monoclinic HfO2 (P21/c), F on O's site next to S on O's site, charge 0, spin 1/2, on the O site with 3 Hf at a mean 2.08 Å and the O site with 3 Hf at a mean 2.08 Å, about C1 symmetry, nucleus: S with 4 Hf at 2.40 to 3.03 Å, 1 F at 2.63 Å and 2 O at 2.73 to 2.75 Å, part of the defect, 2.4 Å from the atom with the most spin by hybrid DFT (HSE06) (remark: this charge is never the stable one; the isotropic part lacks core polarization) => isotropic ³³S hyperfine coupling a -4.09 MHz, axial ³³S hyperfine coupling b (A∥ = a + 2b) 0.42 MHz
diamond cubic Si (Fd-3m), Bi on Si's site next to S on Si's site, charge 0, spin 1/2, about Cs symmetry, nucleus: S with 3 Si at 2.30 to 2.33 Å, part of the defect, 2.33 Å from the atom with the most spin by DD-PBE0 on HSE06 geometries (remark: probably depends on the cell's size; the isotropic part lacks core polarization) => isotropic ³³S hyperfine coupling a 136 MHz, axial ³³S hyperfine coupling b (A∥ = a + 2b) 2.76 MHz